DFT results

The (100) surface of Nb2PdSi2 in P4/mbm (19.1 Å film) was studied in vdW-DF2, where its work function equals 4.12 eV. A slab model of the (001) surface of Au5Zn2Ga2 (film thickness ~10 Å, plane indexed on the ordered lattice, Pt replacing the outermost Au atoms) was studied in r2SCAN meta-GGA, where its work function equals 4.31 eV. an ordered Ba0.5Ca0.5(100) slab in P4/nmm, No. 129 (7.0 Å thick layer) was studied in HSE12s, where its work function equals 2.54 eV. a BaCoAuP(100) slab in P4/nmm, No. 129 (5.7 Å thick layer) was studied in DFT (PBEsol), where its work function equals 3.48 eV. The (100) surface of ZrTaC2 in P4/nmm (8.0 Å film) was studied in r2SCAN meta-GGA, where its work function equals 3.42 eV. The (100) surface of RuIn3 in P42/mnm (7.0 Å film) was studied in r2SCAN meta-GGA (remark: doubtful), where its work function equals 4.06 eV. Within AM05, a slab model of the (001) surface of Ni5SnAs2 (film thickness ~11 Å, plane indexed on the ordered lattice, P replacing the outermost As atoms) is found to have a work function of 5.11 eV. A slab model of the (100) surface of IrCu (film thickness ~11 Å, {111}-oriented with respect to the parent cubic axes, Ag in place of the outermost Cu) was studied in DFT-LDA, where its work function equals 5.44 eV. Within DFT (PBEsol), a NaPoSe2(001) slab in I41/amd, No. 141 (11.9 Å thick layer) (remark: doubtful) is found to have a work function of 4.32 eV. A slab model of the (110) surface of PtAg3Zn4 (approx. thickness 8 Å, Au instead of the outermost Ag) was studied in GAM, where its work function equals 4.43 eV. The (001) surface of UBi2 in P4/nmm (8.8 Å film) was studied in HSE06 hybrid DFT (remark: not the ground state), where its work function equals 4.27 eV. an YScInAl(110) slab in F-43m, No. 216 (10.0 Å thick layer) was studied in DFT (PBEsol), where its work function equals 3.50 eV. a Pt4Ni5(100) slab in I4/mmm, No. 139 (7.8 Å thick layer) was studied in HSE06 hybrid DFT (remark: doubtful: the cells may be in different spin or electronic states, so their differences needn't come from the stated change), where its work function equals 4.40 eV. Within rVV10, a free-standing 2D crystal of Hf2PSe2 in R-3m, No. 166 (2 layers thick) (remark: doubtful) is found to have a work function of 5.22 eV. a Ti2MoSb(110) slab in P4/mmm, No. 123 (12.0 Å thick layer) was studied in DFT (PBEsol), where its work function equals 4.39 eV. Within r2SCAN+D3(BJ)-ATM, an YPdGe2(110) slab in P21/m, No. 11 (8.6 Å thick layer) is found to have a work function of 4.04 eV. Within mBEEF, a TiNb2Ga2(100) slab in P4/mbm, No. 127 (13.6 Å thick layer) is found to have a work function of 3.96 eV. Within r2SCAN meta-GGA, a TiNi2Si2(100) slab in P4/nmm, No. 129 (3.6 Å thick layer) is found to have a work function of 4.64 eV. The (11-20) surface of NiAs-type ScTe in P63/mmc (6.1 Å film) was studied in r2SCAN+SOC, where its work function equals 3.31 eV. Sb substituting for Se (Sb_{Se}) (site 2 of 10) in a sheet of Hf3ZrTiSe10 (substitution level 1/20) was studied in vdW-DF-cx (remark: doubtful), where its work function equals 5.58 eV. P substituting for S (P_{S}) in a sheet of Ta2S (substitution level 1/8) was studied in HSE06 hybrid DFT (remark: doubtful), where its work function equals 3.96 eV. an ordered AlAs0.5Sb0.5(010) slab in R-3m, No. 166 (7.6 Å thick layer) was studied in DFT (PBEsol), where its work function equals 4.66 eV. Within BLYP, the (001) surface of B20 NiSi in P213 (11.2 Å film) is found to have a work function of 4.19 eV. Experiment gives NiSi (Pnma) a work function of 4.84 eV. A slab model of the (100) surface of HfTa2Al2 (film thickness ~11 Å, plane indexed on the ordered lattice, In replacing the outermost Al atoms) was studied in DFT (PBEsol), where its work function equals 4.37 eV.